At the rev-vdW-DF2 level, the band of the Hf-O stretch of OH bonded to two Hf (mixed with the skeletal bend at Hf bonded to three Cl and three O; one mode per cell) at the reacting site after the step O-H* + HfCl4 → O-HfCl3* + HCl on hydroxylated m-HfO2(-111) with 2.3 terminal and 2.3 bridging OH groups per nm² (1.3 nm² cell) (remark: not checked against measurements; the product may have lower forms; less sure, as it couples to atoms that were held) shows an infrared band strength per cell for out-of-plane polarisation of 6.0 km/mol.
According to r2SCAN (VASP), Sc on Si's site at the quadruple Shockley stacking fault (4,4) on (0001) in SiC (P63mc) (4H polytype, Zhdanov numbers counted towards the Si face, charge -1, relative to its cubic site in the bulk on the polar fault's lower-energy side) (remark: not checked against measurements; uncertain by about 0.01 eV from the potential step across the fault) has a relative energy of the site in a hexagonally stacked layer 0.9 Å from the fault centre towards the anion-terminated face of 0.383 eV, an E_site at d = 1.6 Å from the fault center (cation-face side, cubic layer) of 0.148 eV, a segregation energy E_seg (negative if favorable) in locally cubic stacking, 3.5 Å from the fault center on the anion-face side of 0.395 eV, an E_site at d = 4.1 Å from the fault center (cation-face side, cubic layer) of 0.359 eV and a relative energy of the site with local hexagonal stacking 14.2 Å from the fault midplane on the cation-face side of 0.257 eV.
According to ωB97M-V//ωB97X-D3(BJ), gaseous CF2I (name: difluoroiodomethyl radical) (remark: not checked against measurements) has a vertical IP of 9.10 eV, a vertical electron affinity EA_v of 0.95 eV, an adiabatic electron affinity of 2.55 eV and an anion vertical electron detachment energy (VEDE) of 3.22 eV.
According to r2SCAN ΔSCF on r2SCAN+rVV10 geometries, a Si atom (in C2H6Si; bonded to 2 C, and to 2 Ir of the surface) of the adsorbed product of the step SiMe3* → SiMe2* + Me* (earlier: SiMe3(NMe2) dissociates at its bond to NMe2) on clean Ir(111) (coverage 0.98 per nm²) (remark: not checked against measurements; the product may have lower forms) has a core-level Si 2p3/2 binding-energy shift (relative to Si bonded to N and 3 C in gaseous SiMe3(NMe2), after adding the adsorbate-free surface's work function) of -1.13 eV, an initial-state part of the Si 2p3/2 shift (relative to Si bonded to N and 3 C in gaseous SiMe3(NMe2), after adding the adsorbate-free surface's work function) of 1.91 eV and a final-state (screening) part of the Si 2p3/2 shift (relative to Si bonded to N and 3 C in gaseous SiMe3(NMe2), after adding the adsorbate-free surface's work function) of -3.04 eV.
According to PBE0-D3(BJ)//ωB97X-D3(BJ), the gas-phase ligand exchange Al(CH3)2Cl + SiH3N(CH3)2 → Al(N(CH3)2)(CH3)Cl + SiH3CH3 (remark: not checked against measurements) has a 298 K reaction enthalpy of -43.4 kJ mol⁻¹.
At the ωB97X-D3(BJ) level, gaseous Sc(OH) (name: hydroxoscandium) shows a ZPVE of 0.330 eV.
At the r2SCAN-D4//PBE0-D3(BJ) level, the gas-phase reaction ZrCp2(OiPr)2 → ZrCp2(OiPr) + OiPr (remark: not checked against measurements) shows a bond dissociation enthalpy, ΔH_298 of 385.6 kJ mol⁻¹.
At the RPBE on r2SCAN+rVV10 geometries level, individual Zn atom on a free-standing 1H-MoS2 membrane with a hole of one Mo atom and the six S atoms bonded to it (remark: the same calculation in r2SCAN+rVV10 missed its lab check; the empty opening is metastable) shows an adsorption energy at the most stable site, relative to the isolated atom (positive = bound) of 3.12 eV and a most favourable site energy, adatom on the perfect sheet taken as zero of -3.27 eV.
At the DFT-PBEsol level, KAu3Sn3 (Pmmn) (r2SCAN structure, axes a < b < c) shows a ballistic conductance per unit area across the (001) plane of 0.398 ×10¹⁵ S/m², a ballistic conductance per unit area across the (100) plane of 0.393 ×10¹⁵ S/m², a ballistic conductance per unit area across the (010) plane of 0.309 ×10¹⁵ S/m², a ballistic conductance per unit area across the (110) plane of 0.376 ×10¹⁵ S/m², a ballistic conductance per unit area across the (101) plane of 0.389 ×10¹⁵ S/m² and a ballistic conductance per unit area across the (011) plane of 0.338 ×10¹⁵ S/m².
According to transition-state theory with Eckart tunneling on PW6B95-D3(BJ)//ωB97X-D3(BJ), the gas-phase ligand exchange Mo(CH2CHCH2)Cp(CO)2 + Zn(C2H5)2 → Mo(C2H5)Cp(CO)2 + Zn(CH2CHCH2)(C2H5) (remark: not checked against measurements) has a decadic logarithm of the reaction rate constant in cm³ per molecule per second at 100 °C in the high-pressure limit of -32.2, a decadic logarithm of the reaction rate constant in cm³ per molecule per second at 200 °C in the high-pressure limit of -28.9, a decadic logarithm of the reaction rate constant in cm³ per molecule per second at 300 °C in the high-pressure limit of -26.7 and a decadic logarithm of the reaction rate constant in cm³ per molecule per second at 400 °C in the high-pressure limit of -25.1.
According to a mean-field microkinetic model on RPBE//rev-vdW-DF2 (worse than guessing on published processes), thermal ALD of NiAl on Al/Ni-terminated NiAl(110) from Ni(Me-amd)2, then Al(N(CH3)2)3, then H2 (doses: 10 Pa for 2 s then 100 Pa for 10 s then 100 Pa for 10 s, with 5 s purges, Me-amd: N,N'-dimethylacetamidinate) (remark: this model missed its lab check; growth from the precursor alone may be false; the precursor already loosens a ligand as it lands; the model has no sink for the precursor's carbon, so any that stays limits growth; unlimited, CVD-like growth from an endless supply of gas, off the film's composition, with solid C favoured; not yet steady) has a net GPC (Al, 200 °C) of 0.00 atoms/nm² and a net GPC (Ni, 200 °C) of 0.70 atoms/nm².
At the HSE06 on r2SCAN+rVV10 geometries level, (In, Ta):HfO2, antipolar orthorhombic Pbca, In/(all cations) = 12.5%, Ta/(all cations) = 12.5% (stress-free, one quasi-random Hf24In4Ta4O64 cell) (remark: not checked against measurements) shows an energy referenced to the polar Pca21 structure of -9.5 meV per formula unit.
According to ωB97M-V//r2SCAN+rVV10, methoxo(methyl)bis(methylcyclopentadienyl)hafnium adsorbed on a-SiO2 with a surface OH coverage of 4.1 per nm² (1.45 nm² cell) (remark: not checked against measurements; one patch of a glass that a learned potential made; the reference surface relaxed to a lower form; the slab has a lower form) has an E_ads of the molecule (negative = bound) of -1.61 eV.
According to DFT-PBEsol, anatase TiO2 with 2 Al for Ti and 2 F for O in 8 formula units (lowest arrangement found, stress-free, space group P2221, the ideal anatase cell's axes a ≤ b) (remark: the same calculation in r2SCAN+rVV10 missed its lab check) has an a-axis soft-mode frequency of 233 cm^-1, a soft-mode wavenumber along b of 233 cm^-1, a frequency of the soft mode polarized along c of 286 cm^-1, a ratio of the soft-mode dielectric strength to the ionic permittivity along a of 0.14, a relative contribution of the soft mode to the lattice dielectric constant along b of 0.14 and a fractional soft-mode contribution to ε_ion along c of 0.26.
At the PBEsol (partly with r2SCAN force constants) + T-matrix and Boltzmann transport level, Ca incorporated on the Zn sublattice in wurtzite zinc oxide (neutral, 1e20 defects/cm³) (remark: the same calculation in r2SCAN missed its lab check) shows a mean phonon-defect scattering rate at 1.5 THz (mass perturbation only) of 0.14 ns⁻¹, a mean phonon-defect scattering rate at 2 THz (mass perturbation only) of 0.47 ns⁻¹, a mean phonon-defect scattering rate at 3 THz (mass perturbation only) of 5.5 ns⁻¹ and a mean phonon-defect scattering rate at 4 THz (mass perturbation only) of 14 ns⁻¹.
According to transition-state theory on optB88-vdW//r2SCAN+rVV10, the reaction Co(CO)3(NO) → O* + C3CoNO3* on clean Cu(111) (0.88 nm² cell, gas at 10 Pa) (remark: r2SCAN+rVV10 missed its lab check on sticking probabilities; the product can fall back, so it assumes a further step that takes 1 s; with estimated vibrations) has a log10 of the net turnover frequency in s⁻¹ at 150 °C, neglecting competing reactions of -2.6, a log10 of the net turnover frequency in s⁻¹ at 250 °C, neglecting competing reactions of -2.2, a log10 of the net turnover frequency in s⁻¹ at 350 °C, neglecting competing reactions of -3.0 and a log10 of the net turnover frequency in s⁻¹ at 450 °C, neglecting competing reactions of -4.3.
At the PBEsol ΔSCF on r2SCAN+rVV10 geometries level, a C atom (bonded to H, 2 C and Hf; one of 5 alike) of intact adsorbed HfCp(NMe2)3 on distorted cubic TaN(100) without adsorbates (coverage 0.65 per nm²) (remark: not checked against measurements; the thin slab distorts; the surface is metastable, as it has a lower form; the slab is probably too thin, so it may be 0.4 eV off; a bond of the surface opens; the hole is probably overscreened in this small cell; a charge-transfer final state, so the main line may lie higher) shows a core-level C 1s binding-energy shift (relative to C bonded to H, 2 C and Hf in gaseous HfCp(NMe2)3, after adding the adsorbate-free surface's work function) of -1.29 eV.
At the harmonic transition-state theory on RPBE//rev-vdW-DF2 level, Ta(CH3)3Cl2(ad) + Al(N(CH3)2)2(ad) → Ta(CH3)3Cl(ad) + Al(N(CH3)2)2Cl(ad) on Al3Ta(110) (Al-terminated) (remark: the program warned about an electronic state) shows a log10 of the reverse rate constant in s⁻¹ at 300 °C, per site at unit coverages of -2.6.
According to DFT-r2SCAN, Sr-doped antipolar orthorhombic Pbca HfO2 with 3.12% Sr on the cation sites and 1.56% charge-compensating O vacancies on the O sites (stress-free, one quasi-random Hf31SrO63 cell) (remark: not checked against measurements) has a shortest cell edge in the pseudocubic setting of 5.013 Å, an intermediate pseudocubic lattice constant of 5.091 Å and a maximum pseudocubic lattice parameter of 5.247 Å.
According to DFT-PBEsol, a single rhodium adatom on Rh(111) under a 1.5% biaxial tensile strain (remark: not checked against measurements; functionals disagree on its spin) has an Ed (hopping, easiest direction) of 0.196 eV.
At the DFT-r2SCAN level, a Ga atom (neighbours O at 1.85, 1.86, 1.86 and 1.93 Å; nearest metal In at 3.05 Å; 2.41 Å from the defect) at an O vacancy (charge +2; the missing O was bonded to 1 In and 2 Ga; nearest metals Ga at 2.1 Å, In at 2.2 Å, Ga at 2.4 Å, Zn at 3.0 Å and Ga at 3.0 Å) in amorphous InGaZnO4 generated with a cooling rate of 270 K/ps (remark: not checked against measurements; a learned potential made the glass; includes a lasting rearrangement of the glass; without the cell's charged background, about 0.2 eV higher per unit of positive charge; with the core hole its sign may differ) shows an initial-state Ga 1s core-level binding energy shift relative to the Ga average in the defect-free film of 0.52 eV and a change in the atom's initial-state Ga 1s binding energy on introducing the defect of 0.26 eV.
At the ωB97M-V//ωB97X-D3(BJ) level, the gas-phase ion-pair formation e⁻ + ZnEt(nPr) → ZnEt⁻ + nPr⁺ (rearranged) + e⁻ (remark: not checked against measurements) shows a minimum energy thermochemically required for the reaction at 0 K of 9.17 eV.
According to rev-vdW-DF2//r2SCAN+rVV10, bis(tert-butylimido)bis(dimethylamido)molybdenum adsorbed on a full inhibitor layer of acetylacetone (enol) (bound by Hacac → C5H7O2* + ½ H2; 3.4 per nm²) on bare TiN(100) (1.78 nm² cell) (remark: not checked against measurements; its electronic state is in doubt) has an E_ads of the molecule (negative = bound) of -0.68 eV.
According to DFT-r2SCAN, interstitially incorporated Mg in amorphous Al3O3N (charge +2, mean over cells) (remark: a learned potential made the glass) has a Bader charge of Mg at the migration saddle point of 1.74 e, a saddle-point net spin moment for migration of 0 μ_B, a first-neighbor distance of Mg at the saddle point for migration of 1.94 Å and a host strain energy at the saddle point of the hop of 3.70 eV.